Computed values

Mg at an interstitial site in Te-I was studied in hybrid DFT (HSE06) (remark: an unsure finite-size correction; a lower state may be missing; spin-orbit coupling matters here, and is left out; this method missed its lab check), where its (0/2+) defect level above the top of the valence band equals 0.56 eV and its (0/2+) defect level below the bottom of the conduction band equals 0.16 eV.